- cubic diamond (carbon), Vac_{C}-Si_{C} pair, overall spin moment 1 μB when the defect charge is -1, 0 μB when it is -2: HISS (remark: such values missed their lab check) emission width at 0 K (electron capture at charge -1) 0.44 eV, emission width at 0 K (hole capture at charge -2) 0.12 eV
- reaction ScCp3* → ScCp2* + (Cp)* on Sc/Si-terminated ScSi(010) (axes c < a < b): harmonic transition-state theory on rev-vdW-DF2 (remark: this method missed its lab check on barriers; an adsorbate's ring lies on the surface, and has nearly left its metal; only an estimate, as no saddle converged) log10 of the forward rate constant in s⁻¹ (200 °C) 12.6, log10 of the forward rate constant in s⁻¹ (300 °C) 12.7, log10 of the forward rate constant in s⁻¹ (400 °C) 12.8